Calculated properties

At the r2SCAN level, Ni4TiZrSi4 in Cmmm shows an average distance d_avg from Ti to the 16 nearest atoms of 2.946 Å.